First-principles data

With r²SCAN+U, we obtain for PuTa4O11 in No. 182 a total magnetic moment per atom of 0.4 Bohr magnetons per atom. With DFT-r2SCAN, we obtain for PuAl4 in No. 74 a total magnetic moment per atom of 0.0 Bohr magnetons per atom. Calculations on CsCr5S8 in No. 12 with DFT-r2SCAN yield a total magnetic moment per atom of 0.0 Bohr magnetons per atom. With r²SCAN+rVV10, we obtain for Ru(HF2)F4 in No. 2 a total magnetic moment per atom of 0.0 Bohr magnetons per atom. With DFT-r2SCAN, we obtain for YMn2P2 in No. 139 a total magnetic moment per atom of 0.0 Bohr magnetons per atom. Calculations on MnPtAu2 in No. 139 with DFT-r2SCAN yield a total magnetic moment per atom of 0.0 Bohr magnetons per atom. With r²SCAN+rVV10, we obtain for FrGdTe2 in R-3m a total magnetic moment per atom of 0.0 Bohr magnetons per atom. Calculations on Mg4TiPd5 in P4/mmm with DFT-r2SCAN yield a total magnetic moment per atom of 0.0 Bohr magnetons per atom. With r²SCAN+U, we obtain for Ga2Cr4O9 in No. 165 a total magnetic moment per atom of 0.0 Bohr magnetons per atom. With DFT-r2SCAN, we obtain for Y3MnS6 in No. 36 a total magnetic moment per atom of 0.0 Bohr magnetons per atom. Calculations on La3ScSi2 in No. 71 with DFT-r2SCAN yield a total magnetic moment per atom of 0.3 Bohr magnetons per atom. With r²SCAN+rVV10, we obtain for LiBaCeSe3 in No. 63 a total magnetic moment per atom of 0.0 Bohr magnetons per atom. Calculations on Rb2Ni2UTe4 in No. 2 with r²SCAN+rVV10 yield a total magnetic moment per atom of 0.0 Bohr magnetons per atom. With DFT-r2SCAN, we obtain for SrFePdP in P4/nmm a total magnetic moment per atom of 0.0 Bohr magnetons per atom. Calculations on Mg2CoGa3 in P63/mmc with DFT-r2SCAN yield a total magnetic moment per atom of 0.1 Bohr magnetons per atom. With r²SCAN+U+rVV10, we obtain for Rb2CeCuCl8 in No. 2 a total magnetic moment per atom of 0.0 Bohr magnetons per atom. With DFT-r2SCAN, we obtain for TlSr4Al2O9 in No. 139 a total magnetic moment per atom of 0.0 Bohr magnetons per atom. With r²SCAN+rVV10, we obtain for Rb3Sr2NpS6 in No. 12 a total magnetic moment per atom of 0.0 Bohr magnetons per atom. Calculations on Ba2InGa in P4/mmm with DFT-r2SCAN yield a total magnetic moment per atom of 0.0 Bohr magnetons per atom. With DFT-r2SCAN, we obtain for FeRu4Al3 in No. 123 a total magnetic moment per atom of 0.0 Bohr magnetons per atom. Calculations on TiVI6 in No. 162 with r²SCAN+U+rVV10 yield a total magnetic moment per atom of 0.0 Bohr magnetons per atom. Calculations on NaAg2HfF8 in No. 10 with r²SCAN+rVV10 yield a total magnetic moment per atom of 0.0 Bohr magnetons per atom. With DFT-r2SCAN, we obtain for VCu4Au5 in No. 123 a total magnetic moment per atom of 0.0 Bohr magnetons per atom. Calculations on Co3Rh2 in C2/m with DFT-r2SCAN yield a total magnetic moment per atom of 1.6 Bohr magnetons per atom. Calculations on chromium tritelluride (CrTe3) in No. 2 with r²SCAN+rVV10 yield a total magnetic moment per atom of 0.0 Bohr magnetons per atom. With DFT-r2SCAN, we obtain for TiTaMoCo in No. 99 a total magnetic moment per atom of 0.0 Bohr magnetons per atom. Calculations on K3Ac2NpSe6 in No. 12 with r²SCAN+rVV10 yield a total magnetic moment per atom of 0.0 Bohr magnetons per atom. Calculations on Sr10CuRu4O20 in No. 87 with DFT-r2SCAN yield a total magnetic moment per atom of 0.0 Bohr magnetons per atom. Calculations on Ag2MnCl4 in I-42m with r²SCAN+U+rVV10 yield a total magnetic moment per atom of 0.0 Bohr magnetons per atom. With DFT-r2SCAN, we obtain for SrEuCl2F2 in No. 99 a total magnetic moment per atom of 1.2 Bohr magnetons per atom. Calculations on CuMn2Br5 in No. 8 with r²SCAN+U+rVV10 yield a total magnetic moment per atom of 0.0 Bohr magnetons per atom. Calculations on Mn5Ir in No. 38 with DFT-r2SCAN yield a total magnetic moment per atom of 0.0 Bohr magnetons per atom.